First-principles data

crystal; case; functional; normal stress σ_n (ε = 12%) [GPa]
O at an interstitial site in the Σ9(114)[1-10] symmetric tilt grain boundary of bcc Mo; 0 K tensile test normal to the GB at fixed cross section, one O solute per 0.21 nm² of GB, bicrystal model with 36 sites, 4.5 Å smallest width and 14 Å GB spacing, elongation relative to the clean bicrystal, tension positive; r²SCAN; 20.6